DFT results

- bare (-111) surface of monoclinic HfO2, F atom (in F3Si; bonded to Si, and to Hf of the surface) of reacted SiF4 (split into F3Si (on Hf and O) and F (on Hf)), surface concentration Γ = 0.76 nm⁻²: r2SCAN ΔSCF on r2SCAN+rVV10 geometries (remark: not checked against measurements; other products may be lower) core-level F 1s binding-energy shift (relative to F bonded to Si in gaseous SiF4) -1.52 eV, initial-state part of the F 1s shift (relative to F bonded to Si in gaseous SiF4) 0.41 eV, final-state (screening) part of the F 1s shift (relative to F bonded to Si in gaseous SiF4) -1.93 eV
- low quartz (silicon dioxide), sulfur replacing oxygen complexed with fluorine replacing oxygen (S(O)–F(O)), charge -1, atom: F with 1 Si at 1.68 Å, part of the defect: r2SCAN ΔSCF (remark: such values missed their lab check, which had only other elements) core-level F 1s binding-energy shift (relative to F on O's site at charge +1) -6.57 eV, initial-state part of the F 1s shift (relative to F on O's site at charge +1) -6.21 eV, final-state (screening) part of the F 1s shift (relative to F on O's site at charge +1) -0.36 eV